| Formula | Symmetry | Theory | Result |
|---|---|---|---|
| Sr2RuPt3Ge4 | P-4m2, No. 115 | r2SCAN meta-GGA | Bader partial charge averaged over Sr sites 1.42 e; Bader partial charge averaged over Ru sites -0.37 e; Bader partial charge averaged over Pt sites -1.15 e; Bader partial charge averaged over Ge sites 0.25 e |
| CaCr2(PO4)2 | P-1 | r2SCAN+U | Bader partial charge averaged over Ca sites 1.68 e; Bader partial charge averaged over Cr sites 1.52 e; Bader partial charge averaged over P sites 3.87 e; Bader partial charge averaged over O sites -1.56 e |